First-principles data

compound	space group	system	theory	remark	result
Ru (elemental ruthenium)	P6<sub>3</sub>/mmc	cleavage fracture on a (0001) plane decorated with Co_Ru substitutional defects, Co at the cleaved surface after relaxation, Co areal density 7.9 nm⁻², i.e. 1 per 2 in-plane primitive cells, uncharged cell, interlayer spacing 2.13 Å at the cut	r2SCAN	-	q<sub>Bader</sub>(Co) 0.17 e; d<sub>min</sub>(Co-Ru) 2.539 Å; height of cobalt relative to the outermost substrate atom -0.01 Å; Co site moment, m(Co) 1.94 Bohr magnetons
individual palladium adatom on the surface of monolayer 1T-ZrS<sub>2</sub>	-	-	transition-state theory on rev-vdW-DF2 with r2SCAN+rVV10's prefactor	the same calculation in r2SCAN+rVV10 missed its lab check on barriers	single-path hopping rate in the most favorable direction at 25 °C 0.38 s⁻¹; single-path hopping rate in the most favorable direction at 100 °C 150 s⁻¹; single-path hopping rate in the most favorable direction at 250 °C 130000 s⁻¹; single-path hopping rate in the most favorable direction at 400 °C 5.8e+06 s⁻¹
ordered Mg<sub>0.25</sub>Zn<sub>0.75</sub>Se	P-43m	Ru substituting for Zn (Ru<sub>Zn</sub>), atomically ordered alloy	HSE06	-	closest ruthenium–selenium distance, charge state +2 2.36 Å; magnitude of the Ru displacement from its lattice site for defect charge +2 0.02 Å; closest ruthenium–selenium distance, charge state +1 2.40 Å; magnitude of the Ru displacement from its lattice site for defect charge +1 0.10 Å; closest ruthenium–selenium distance, charge state 0 2.53 Å; magnitude of the Ru displacement from its lattice site for defect charge 0 0.00 Å
RuAl (ruthenium monoaluminide)	Pm-3m	atomic Cl_ads on the (110) face, unreconstructed vicinal (5 4 -1) surface, step along [1-11], 10.9 Å terraces, one Cl per 10.3 Å of step, Cl at the step bonded to 1 terrace Al, 1 terrace Ru and 1 step-edge Ru	PBEsol	not checked against measurements; on a coarse k-mesh; may be a saddle	energy relative to the most stable step site 0.24 eV
OsAl	Pm-3m	La substituting for Al (La<sub>Al</sub>)	optB86b-vdW on r2SCAN geometries	not checked against measurements	La impurity formation energy, referenced to bulk La and bulk Al 3.63 eV
Ta (elemental tantalum)	Im-3m	Li dissolved	optB86b-vdW on r2SCAN geometries	the same calculation in r2SCAN missed its lab check on differences between solutes	equilibrium activation enthalpy of vacancy-assisted diffusion, with its most stable site as the zero of energy 3.76 eV
A-type lanthanum sesquioxide	-	Cr substituting for La (Cr<sub>La</sub>), charge +1, spin 1, about C3v symmetry, nucleus: Cr with 4 O at 1.77 to 1.82 Å, part of the defect and with the most spin	HSE06	-	spin density integrated over the atom's Voronoi cell 1.895 electrons; atomic s spin population ρ<sub>s</sub> (PAW sphere) 0.018 electrons; atomic p spin population ρ<sub>p</sub> (PAW sphere) 0.007 electrons; atomic d spin population ρ<sub>d</sub> (PAW sphere) 1.875 electrons
SiH3(NMe2) adsorbed on fluorinated bixbyite Y2O3(111), with 9.3 F per nm²	-	undissociated, 0.52 molecules/nm²	r2SCAN+rVV10	not checked against measurements; one of several forms of this termination	energy of adsorption, negative when adsorption is favorable -1.16 eV